First-principles data

crystal; symmetry; theory; BSE energy of the first d-d exciton [eV]
TcH8As4O16; P-1, no. 2; the spin-polarised Bethe-Salpeter equation (on G0W0's levels from HSE06); 2.98
Mg6MnO8; Fm-3m; the spin-polarised Bethe-Salpeter equation (on G0W0's levels from HSE06); 3.34